DFT results

compound	symmetry	functional	width of the hyperbolic region [eV]	average interband ε₂ between 800 and 2500 nm
Y₂MgSe₃	I4/mmm	r²SCAN	0.32	11
Mg₆RuZn₁₂	R3̄	r²SCAN	0.00	66
Y₅Pt₃	P6₃/mcm	r²SCAN	0.00	44
PtRhTe₂	R3m	r2SCAN+rVV10	0.00	32
La₂RuZn₃	R3̄m	r²SCAN	0.00	41
SrAuInGa₂	Imm2	r²SCAN	0.00	23
Y2NiAu	P21/m	r²SCAN	0.00	37
PdGa₄Al	I4/mcm	r²SCAN	0.00	56
SrCuAu₄Sn₂	R3̄m	r²SCAN	0.30	39
Ba₂MgAg	Cmcm	r²SCAN	0.00	31
Ca₂ScPd₄Sn₃	P4̄m2	r²SCAN	0.00	39
Ni₂Ge	P6₃/mmc	r²SCAN	0.15	21
Zr₂BBr₂	R3̄m	r2SCAN+rVV10	0.81	1.6
Cu₃Ag₂Ga₈	P2/m	r²SCAN	0.00	56
CaCo₂RhSi₂	Imma	r²SCAN	0.00	26
Ag₅In₆	C2/m	r²SCAN	0.00	70